* Sn$_2$Si$_5$GeC$_2$ in Cm, no. 8: PBEsol (remark: doubtful: the cell and its end members may not have kept one structure) energy of mixing from SnSi3C and SnGe3C in the Cm structure -35.55 meV/atom